DFT results

formula, symmetry, case, functional, boron-11 quadrupole coupling constant (QCC) [MHz], η_EFG, spin density integrated over the atom's Voronoi cell [electrons], integrated s spin density inside the atomic PAW sphere [electrons], l = 1 component of the spin population in the atom's PAW sphere [electrons]
BN, #216, "vacancy–vacancy complex (V_B–V_N), charge +1, spin 1/2, about Cs symmetry, nucleus: B with 4 N at 1.50 to 1.60 Å, 3.04 Å from the atom with the most spin, mean of 2 alike", hybrid DFT (HSE06), -1.00, 0.17, -0.002, -0.001, -0.002